Calculations on an O atom (bonded to 3 Ga; 3.98 Å from the defect) at an O vacancy (charge +2; the missing O was bonded to 3 Ga; nearest metals Ga at 2.6 Å, Ga at 2.8 Å, Ga at 2.8 Å, Ga at 3.0 Å and Ga at 3.2 Å) in glassy Ga$_2$O$_3$ with r2SCAN (remark: such values missed their lab check; a learned potential made the glass) yield a nuclear quadrupole coupling constant C_Q of ¹⁷O of 5.90 MHz and a quadrupolar asymmetry parameter η$_Q$ of 0.77.